Computed values

formula & symmetry & case & functional & result \\
\hline
LaOH & P4/nmm & nitrogen substitutional on oxygen, 6.25% N doping & PBE & cell length a 8.110 Å; c 5.701 Å; average nearest-neighbor distance at the 4-coordinate dopant site 2.466 Å; volumetric strain based on volume per atom 0.381 % \\
Hf$_{6}$C$_{5}$ & C2/m & neutral hydrogen at an interstitial site, 33-atom simulation cell & PBEsol & density of states N(E) averaged over approximately E$_{F}$ ± 0.4 eV 0.236 states/eV per atom \\
GeC$_{7}$ & P-43m & neutral vacancy on the carbon sublattice (next to 4 C), germanium-rich, 32 atoms/cell & SevenNet-0 (machine-learned potential) & formation enthalpy 2.74 eV \\
TiTaO$_{4}$ & P4/mmm & - & PBEsol & highest spin magnetic moment among all atomic sites 0.685 Bohr magnetons \\